[PBEsol] α-cristobalite SiO₂(101) with a single-silanol density of 4.9 nm⁻², band of the O-H stretch of hydrogen-bonded OH bonded to Si (one mode per cell) at the reacting site after the step O-H* + MoOCl4 → O-MoOCl3* + HCl, cell area 1.6 nm² (remark: not checked against measurements; the product may have lower forms; rough, from few k-points): IIR per cell (in-plane, x + y) = 920 km/mol